Calculated properties

Si₃₂P₄O₇₄ model of phosphosilicate glass with one phosphorus atom per eight silicon atoms, reaction P-O + HCl → P-Cl + H-O of one molecule with one P-O bond, one site picked for a low TS, d(P–O) = 1.6 Å, CN(attacked P) = 4 O, CN(leaving O) = 2 P, θ(P–O–P) = 133°, pre-reactive complex / r2SCAN+rVV10 (remark: the glass is a bond-switching model) / atoms-in-molecules (AIM) charge on the P undergoing attack: 3.78 e / QTAIM charge of the leaving O atom: -1.57 e / Bader effective charge of the Cl atom originating from the molecule: -0.51 e / Bader effective charge of the H atom that undergoes transfer: 0.47 e
borophosphosilicate glass (Si₂₈B₆P₄O₇₅, B:P:Si = 3:2:14), reaction P=O + NH3 → P(NH2)-OH of one molecule with one P=O bond, at one 1.45 Å bond picked as typical, with the attacked P bonded to O at 1.45, O at 1.56, O at 1.56 and O at 1.58 Å, and the double bond's O to 1 P, with the molecule beside it, before it reacts / r2SCAN+rVV10 (remark: the glass is a bond-switching model; other bonds change too) / atoms-in-molecules (AIM) charge on the P undergoing attack: 3.78 e / AIM charge on the O of the double bond: -1.48 e / Bader effective charge of the N atom originating from the molecule: -1.40 e / Bader effective charge of the H atom that undergoes transfer: 0.43 e